First-principles data

| formula | space group | theory | result |
|---|---|---|---|
| Ag2NaS4Sb | I-42m | PET-OMAD-S (machine-learned potential) | c44 11.57 GPa |
| ordered WGe0.5Si1.5 | P4mm | MACE-MPA-0 (machine-learned potential) | c44 164.1 GPa; Hill-averaged Poisson ratio 0.232; isotropic aggregate VP 6.979 km/s; aggregate shear-wave velocity VS 4.124 km/s; Debye temperature (elastic) 565.8 K |
| As3Ca4In4Sb | R3m | PET-OMAD-S (machine-learned potential) | c44 39.48 GPa; highest Gamma-point phonon wavenumber of the calculated cell 210.5 cm-1; ΔH_mix relative to CaInSb (R3m) and CaInAs (R3m) 8.506 meV per atom; Hill-averaged Poisson ratio 0.218; isotropic aggregate VP 4.154 km/s; aggregate shear-wave velocity VS 2.493 km/s |
| HgSSeZn | R3m | SevenNet-l3i5 (machine-learned potential) | c44 14.40 GPa; Hill-averaged Poisson ratio 0.353; isotropic aggregate VP 3.357 km/s; aggregate shear-wave velocity VS 1.602 km/s; Debye temperature (elastic) 182.9 K |
| C5Hf2WZr2 | R-3m | PET-OMat-S (machine-learned potential) | c44 190.2 GPa; Hill-averaged Poisson ratio 0.212 |
| BiP2SnSr2 | P4mm | PBE | c44 14.39 GPa |
| CdS2Se2Zn3 | P3m1 | Stillinger-Weber (force field) | c44 28.75 GPa |
| HfNbV4 | R-3m | PET-MAD-S 1.6 (machine-learned potential) | c44 54.70 GPa; highest Gamma-point phonon wavenumber of the calculated cell 245.7 cm-1 |